Simulation summary

Compound, Method, Remark, "Energy change of the surface reaction, each species adsorbed on its own [eV]"
reaction Al(CH3)* → Al* + CH3* on Al-terminated Al3Ti(110), r2SCAN+rVV10//rev-vdW-DF2, this method puts whole depositions too far uphill, 0.65